Calculated properties

When cleavage fracture on a (111) plane decorated with Ni_Au substitutional defects in cubic Au (space group Fm-3m) (nickel sheet concentration 3.39/nm², equivalent to 1 in every 4 primitive planar cells, neutral supercell, split at an interlayer distance of 2.38 Å) is calculated with r2SCAN+rVV10 on r2SCAN geometries (remark: not checked against measurements), the relaxed work of separation W_sep (both surfaces combined) is 2.65 J/m².
When (111) cleavage with H occupying interstitial sites on the fracture plane in cubic Ir (space group Fm-3m) (31.27 H atoms/nm² (2 per primitive in-plane cell), charge-neutral supercell, cleaved between atomic layers 2.22 Å apart) is calculated with r²SCAN (remark: not checked against measurements; the guests by themselves already part the crystal), the relaxed work of separation W_sep (both surfaces combined) is -0.513 J/m².